Computed values

| Compound | Case | Functional | Remark | Cu 2p3/2 core-level binding energy relative to E_F (calibrated against one experimental peak) [eV] | Copper 2p3/2 core-electron binding energy shift (ΔCEBE) from the same level in the substrate [eV] |
|---|---|---|---|---|---|
| bare Cu(111) surface | surface Cu atom (bonded to 9 Cu, and to Al of the adsorbate; level with the adsorbate-free surface's top heavy atom) beside reacted AlH3(NMe3) (split into C3H11AlN (on Cu) and H (on Cu)), coverage 1.14 per nm² | RPBE ΔSCF on r2SCAN+rVV10 geometries | its lab check passed, but had no case like this; other products may be lower | 932.83 | 0.02 |